Compound	Symmetry	Case	Functional	Remark	Tensile surface stress averaged over directions [N/m]
NdRu2Ge2(101) surface	I4/mmm, No. 139	terminated by Ge over Ru	r2SCAN	-	1.6
CaIn2As2(10-11) surface	R-3m, No. 166	terminated by a half-occupied layer of Ca over As	r²SCAN+rVV10	-	-0.1
ZrCuGe(100) surface	Pnma, No. 62	terminated by Zr over Cu	r2SCAN	-	-0.3
La6As3PS2	C2/m	(001) surface, ending in half a plane of As over La and S	r²SCAN+rVV10	-	0.2
Y2Ru3Ir(0001) surface	P63/mmc, No. 194	terminated by a half-occupied layer of Ir over Y	r2SCAN	-	2.8
Tm(OH)2Cl	P21/m	(100) surface, ending in O over H	r²SCAN+rVV10	4f levels left out	1.1
Ir2Al5	P63/mmc	(0001) surface, ending in half a plane of Al over 3 Al	r2SCAN	-	0.4
Sn3(PO4)2	P21/c	(10-2) surface, ending in O over O and 2 Sn	r2SCAN	-	0.0